Simulation summary

magnesium cadmium mercury sulfide MgCd₂HgS₄ [P1, No. 1], P1 ordering, 67% unlike pairs | PBEsol | density: 4.921 g/cm^3 | nearest-neighbor distance averaged over all atoms: 2.488 Å | lattice parameter a: 7.850 Å | lattice parameter b: 8.193 Å | c-axis length: 9.768 Å
intermetallic MnCo [P6̄m2, No. 187] | r²SCAN | density: 9.362 g/cm^3 | nearest-neighbor distance averaged over all atoms: 2.412 Å | lattice parameter a: 2.441 Å | c-axis length: 3.914 Å | mean distance between the cobalt site and the 12 closest atoms: 2.426 Å